Simulation summary

Al (111) (Fm-3m)/Sr3BiN (110) (Pm-3m) interface
functional: r2SCAN+rVV10 with HSE06 band edges
remark: this method failed a lab check: a barrier's change between two metals on one substrate
n-type barrier height: 0.821 eV

I4/mcm Ta5Ge3(110) on P3121 GaAsO4(01-12)
functional: r2SCAN+rVV10 with HSE06 band edges
remark: this method failed a lab check: a barrier's change between two metals on one substrate
n-type barrier height: 1.19 eV
p-type barrier height: 4.12 eV

InAlP2 (110) with an In overlayer
functional: r2SCAN with HSE06 band edges
remark: this method failed a lab check: a barrier's change between two contacts on one III–V crystal; this method failed a lab check: a barrier's change between two nitrides or other such compounds on Si or Ge
n-type barrier height: 1.25 eV
p-type barrier height: 0.985 eV

NbPd3 (001) (I4/mmm)/InN (10-10) (P63mc) interface
functional: r2SCAN+rVV10 with HSE06 band edges
remark: this method failed a lab check: a barrier's change between two metals on one substrate
n-type barrier height: -0.841 eV
p-type barrier height: 1.53 eV

I41/amd Zr9S2(001) on I4/mmm Ca2ZnN2(001)
functional: r2SCAN+rVV10 with HSE06 band edges
remark: this method failed a lab check: a barrier's change between two metals on one substrate
n-type barrier height: 0.381 eV
p-type barrier height: 1.22 eV

K (100) (Im-3m)/KH (100) (Fm-3m) interface
functional: r2SCAN+rVV10 with HSE06 band edges
remark: this method failed a lab check: a barrier's change between two metals on one substrate
n-type barrier height: 1.22 eV
p-type barrier height: 3.29 eV

Fm-3m Au(111) on R3m KBrO3(11-20)
functional: r2SCAN+rVV10 with HSE06 band edges
remark: this method failed a lab check: a barrier's change between two metals on one substrate
n-type barrier height: 2.23 eV
p-type barrier height: 2.56 eV

PtSi (011) (Pnma)/CdS (10-10) (P63mc) interface
functional: r2SCAN+rVV10 with HSE06 band edges
remark: this method failed a lab check: a barrier's change between two metals on one substrate
n-type barrier height: -0.168 eV
p-type barrier height: 2.36 eV

Fm-3m Ir(111) on F-43m AlAs(111)A
functional: r2SCAN+rVV10 with HSE06 band edges
remark: this method failed a lab check: a barrier's change between two metals on one substrate
n-type barrier height: 1.32 eV
p-type barrier height: 0.662 eV

TiAl3 (112) (I4/mmm)/CaPtO3 (110) (Cmcm) interface, fit 2
functional: r2SCAN+rVV10 with HSE06 band edges
remark: this method failed a lab check: a barrier's change between two metals on one substrate
n-type barrier height: 2.13 eV
p-type barrier height: 0.982 eV

R-3m PtCoO2(0001) on I41/amd TiO2(101)
functional: r2SCAN+rVV10 with HSE06 band edges
remark: this method failed a lab check: a barrier's change between two metals on one substrate
n-type barrier height: 0.574 eV
p-type barrier height: 3.02 eV

monolayer InSe contacted by Pt3Sn (111)
functional: r2SCAN+rVV10 with HSE06 band edges
remark: this method failed a lab check: a barrier's change between two contacts, against spectra
n-type barrier height: 0.655 eV
p-type barrier height: 1.76 eV

Pt (111) (Fm-3m)/CaCO3 (10-14) (R-3c) interface
functional: r2SCAN+rVV10 with HSE06 band edges
remark: this method failed a lab check: a barrier's change between two metals on one substrate
n-type barrier height: 3.92 eV
p-type barrier height: 3.21 eV

monolayer ZrS2 contacted by Zr (10-10)
functional: r2SCAN+rVV10 with HSE06 band edges
remark: the sheet didn't stay whole; this method failed a lab check: a barrier's change between two contacts, against spectra
n-type barrier height: 0.652 eV
p-type barrier height: 1.33 eV

AlSb (001) with a Sn overlayer
functional: r2SCAN with HSE06 band edges
remark: this method failed a lab check: a barrier's change between two contacts on one III–V crystal; this method failed a lab check: a barrier's change between two nitrides or other such compounds on Si or Ge
n-type barrier height: 0.264 eV
p-type barrier height: 1.31 eV

MoP (10-10) (P-6m2)/GaN (10-10) (P63mc) interface
functional: r2SCAN+rVV10 with HSE06 band edges
remark: this method failed a lab check: a barrier's change between two metals on one substrate
n-type barrier height: 0.277 eV
p-type barrier height: 2.92 eV

Ti (10-11) (P63/mmc)/InGa3N4 (010) (Cm) [wurtzite (11-20)] interface
functional: r2SCAN+rVV10 with HSE06 band edges
remark: this method failed a lab check: a barrier's change between two metals on one substrate
n-type barrier height: 0.0786 eV
p-type barrier height: 2.11 eV

Nb (110) (Im-3m)/Na2O (110) (Fm-3m) interface, fit 3
functional: r2SCAN+rVV10 with HSE06 band edges
remark: this method failed a lab check: a barrier's change between two metals on one substrate
n-type barrier height: 0.0686 eV
p-type barrier height: 3.52 eV

NiGe (001) (Pnma)/CuInTe2 (110) (I-42d) interface
functional: r2SCAN+rVV10 with HSE06 band edges
remark: this method failed a lab check: a barrier's change between two metals on one substrate
n-type barrier height: 0.351 eV
p-type barrier height: 0.480 eV

Ag (100) (Fm-3m)/La2O2S (0001) (P-3m1) interface
functional: r2SCAN+rVV10 with HSE06 band edges
remark: this method failed a lab check: a barrier's change between two metals on one substrate
n-type barrier height: 1.81 eV
p-type barrier height: 2.27 eV

Pt3Ge2 (101) (Pnma)/FeAs2 (010) (Pnnm) interface
functional: r2SCAN+rVV10 with HSE06 band edges
remark: this method failed a lab check: a barrier's change between two metals on one substrate
n-type barrier height: 0.385 eV
p-type barrier height: 0.939 eV

MnIr (112) (P4/mmm)/Nd2S3 (100) (Pnma) interface
functional: r2SCAN+rVV10 with HSE06 band edges
remark: this method failed a lab check: a barrier's change between two metals on one substrate; 4f levels left out
n-type barrier height: -0.171 eV
p-type barrier height: 1.60 eV

NbAs2 (001) (C2/m)/LaYO3 (100) (Pnma) interface
functional: r2SCAN+rVV10 with HSE06 band edges
remark: this method failed a lab check: a barrier's change between two metals on one substrate
n-type barrier height: 2.12 eV
p-type barrier height: 4.24 eV

NbAs (001) (I41md)/Ag2O (100) (Pn-3m) interface
functional: r2SCAN+rVV10 with HSE06 band edges
remark: this method failed a lab check: a barrier's change between two metals on one substrate
n-type barrier height: -0.0482 eV
p-type barrier height: 1.08 eV